Simulation summary

Calculations on MgIn₂Se₄ in I-4, no. 82 with HSE06+D3 yield an average volume per atom of 27.0 A^3/atom.
Calculations on a (010)-oriented CrB-type YSi surface with PBE yield a vacuum work function of 2.42 eV.
Calculations on GaInPSb on InAs at −0.65% strain, cation first with VASP (PBE) (remark: positive if it keeps its carrier in the second material) yield a valence-band offset ΔEv of -0.293 eV and a CBO of 0.325 eV.
With PBEsol, we obtain for Si(111) terminated with 2/3 P and 1/3 CF₃ under +3% strain (remark: counted from the hydrogen-terminated face) a surface stress increment of 2.97 N/m.
Calculations on Rb3TlCl4 in Im-3m with DD-r²SCANH with spin-orbit coupling yield a minimum direct energy gap less the fundamental gap with the dielectric-dependent hybrid DD-r²SCANH of 0.00 eV.
With r²SCAN+rVV10, we obtain for NaPdGa in P4/nmm a heat of formation of -0.41 eV/atom.
With r²SCAN, we obtain for BaPd₃ in R-3m, no. 166 an average volume per atom of 20.4 A^3/atom.
With VASP (PBEsol, Makov-Payne), we obtain for fourfold-coordinated vacancy adjacent to Hf and Al in Y₂O₃ at Δμ(O) = −2 eV a thermal ionization energy of the first trapped electron of 1.82 eV, a relaxation energy (1st e⁻) of 0.893 eV and a correlation energy (U) of 0.625 eV.
With VASP (PBEsol with hybrid band edges), we obtain for MoSe₂:Nb (40% WSe₂, [Nb] = 10^20.5 cm⁻³, growth temperature 1100 °C, anion share 0.65) a log₁₀(p/cm⁻³) of 20.50, an acceptor binding energy of 0.144 eV, a log10 dopant solubility [cm^-3] of 20.80 and a supersaturation (μ − μ_sat) of -0.194 eV.
With r²SCAN, we obtain for Ti₄N₅ in I4/m, no. 87 an average volume per atom of 10.2 A^3/atom.
With r²SCAN, we obtain for Ta₃BeB₅ in P-62m, no. 189 a calculated density of 11.98 g cm⁻³, a ΔE vs. competing phases of 15 meV/atom, a crystal binding energy relative to isolated atoms of 7.24 eV/atom and a DOS at EF of 0.20 per eV per atom.
Calculations on CuAcO₂ in Pnma, no. 62 with HSE06 yield a computed E_gap of 3.90 eV.
With r²SCAN, we obtain for a neutral missing oxygen atom (v(O)) in hexagonal YGaO₃ in P6₃cm, no. 185 (O-rich regime) a formation energy E_f of 4.86 eV.
With r²SCAN+rVV10, we obtain for LaTiSbO6 in P312 a maximum eigenvalue of the hole effective-mass tensor of 12.32 m0, a separation ΔE between the top valence band and the next lower band at the hole band edge of 0.30 eV, a minimum interband spacing to the next-higher band over near-edge electron states of 0.69 eV and a minimum VB1–VB2 splitting over states near the VBM of 0.00 eV.
With r²SCAN, we obtain for CaMg₂Al₂₀ in P3m1, no. 156 a magnetic moment of 0.00 μB per atom.
Calculations on AlB2-type BaGa₂ with PBE yield a heat of formation of -0.48 eV/atom.
With VASP (PBE, rigid bands), we obtain for 2.2% tensile-strained H/Ge₁Si₃/CH3 (7.5E12 electrons/cm²) a bandgap Stark shift of 111 meV.
Calculations on a (111)-oriented L12 NbRu₃ surface with PBE yield a vacuum work function of 4.64 eV.
Calculations on BeInF₃ in Pnma, no. 62 (compare: mixture) with RPBE yield an Eg (RPBE) of 4.04 eV.
Calculations on As in Si(001) under +1% strain exposed to Sb at Δμ_Sb = −0.47 eV with r²SCAN yield a surface energy per unit area of 0.779 J m-2, a chemical potential for surface clearing of -1.10 eV, a chemical-potential margin to the nearest phase boundary of 0.62 eV and an energy of segregation of -1.12 eV.
With r²SCAN, we obtain for a (001)-oriented NiSbAs surface in Pbca, no. 61 a DFT-r2SCAN adsorption energy of atomic hydrogen of 0.30 eV.
With r²SCAN, we obtain for BeZrTe in I4/mmm, no. 139 (remark: the magnetic order is undecided) a maximum local magnetic moment of 0.56 μ_B, a saturation magnetic polarisation Js of 0.00 T, an abs(P(EF)) of 0.0 % and an energy change from FM to the most stable non-FM ordering of -1 meV per magnetic atom.
With our DFT code (PBEsol), we obtain for GaN: GaN with 1 Mg, 2 O and 1 H added, and 1 N removed, in charge state −2, structure 595bc6 an energy relative to the initial configuration of -0.73 eV.
Calculations on Ag₂SiSe₃ in P1, no. 1 with r²SCAN+rVV10 yield a magnetic moment of 0.00 μB per atom.
Calculations on RaBaO₂ in R-3m, no. 166 with r²SCAN yield an Eb (hydrogenic acceptor) of 18.78 meV, an effective Bohr radius of a hydrogenic acceptor of 5.6 Å, an ionisation energy of a hydrogen-like donor of 2.90 meV, an effective donor Bohr radius aD of 37.6 Å and a static dielectric constant for point-charge screening of 67.4.
Calculations on BaLa2Se4 in I-42d with r²SCAN yield a magnetic moment of 0.00 μB per atom.
Calculations on the TaC–HfO₂–SiO₂ heterostructure with 1.4 nm of HfO₂, 0.4 nm of SiO₂, an oxygen plane hosting 2 N and a contact plane hosting 3 Ru with PBEsol yield a W_sep of 4.73 J m-2.
With RPBE, we obtain for a (101)-oriented NpPd₂Si₂ surface in I4/mmm, no. 139 a ΔE_H (RPBE) of -0.44 eV, a *CO adsorption energy ΔE from RPBE of -1.41 eV and an E_ads(H) − E_ads(CO) (RPBE) of 0.97 eV.
With LDA, we obtain for Pt₃P₂ in Ibam, no. 72 (compare: mixture) a V_LDA of 14.96 A^3/atom and a LDA formation energy of -0.453 eV/atom.
With VASP (PBEsol with hybrid band edges), we obtain for WS₂ doped to 10^20.6 cm⁻³ with tantalum and grown at 800 °C with the anion chemical potential a fraction 1 of the way from the anion-poor to the anion-rich limit (remark: in holes, at the solubility limit) a doping limit in cm⁻³ (log10) of 19.09.
Calculations on CdI2-type MgI₂ in P-3m1, no. 164 with r²SCAN+rVV10 yield a calculated density of 4.49 g cm⁻³ and a crystal binding energy relative to isolated atoms of 2.80 eV/atom. Measurements on it find a density of 4.43 g/cm³ (hexagonal) and a cohesive energy of 2.52 eV per atom (heats of formation).
With PBE0, we obtain for NaBH₃ in C2/m, no. 12 a computed minimum vertical gap between the valence and conduction bands of 6.69 eV and a calculated density of 1.26 g cm⁻³.